amorphous InGaZnO4 of low density (5.24 g/cm³), O atom (neighbours Ga at 1.85 Å (which has 4 O), Zn at 1.94 Å (4 O), In at 2.15 Å (4 O); 2.47 Å from the defect) at an O vacancy (charge +2; the missing O was bonded to 1 In, 1 Ga and 1 Zn; nearest metals In at 2.3 Å, Zn at 2.4 Å, Ga at 2.8 Å, In at 3.1 Å and Ga at 3.4 Å), 1 eV broadening, energy scale calibrated to ZnO's measured peak
functional: r2SCAN with half a core hole
remark: such values missed their lab check; a learned potential made the glass
onset of the O K-edge absorption (where the cross-section reaches 0.25 Mb): 531.44 eV
centroid of the O K-edge absorption (over 528 to 548 eV): 538.56 eV
peak energy of the O K-edge absorption (1st of 3 peaks): 533.2 eV
peak energy of the O K-edge absorption (2nd of 3 peaks): 537.7 eV
peak energy of the O K-edge absorption (3rd of 3 peaks): 544.7 eV